Task: estimate the r2SCAN+rVV10 result for a Si dangling bond (backed by three Si, a centre of the Pb family) near the interface of SiO2 layer on Si(110) (0.9 Å into the Si from interface 1, total charge 0, reaction: Si• + H2S → Si-SH + H) (remark: one path at one site in one model; the bonds that change differ from those named; the released atom ends up bonded, not free; the products have a lower arrangement; not checked against measurements).
Answer: E_FS − E(DB⁰) − E(H2S, gas) 0.06 eV

Task: estimate the r2SCAN+rVV10 result for a C dangling bond (three Si back bonds) near the interface of SiO2 with the polar faces of 4H-SiC (0.8 Å into the 4H-SiC from interface 2, the C face, (000-1), of 4H-SiC against SiO2, total charge 0, reaction: C• + H2S → C-SH + H) (remark: one path at one site in one model; the bonds that change differ from those named; the end is hardly a minimum; not checked against measurements).
Answer: E_FS − E(DB⁰) − E(H2S, gas) 2.17 eV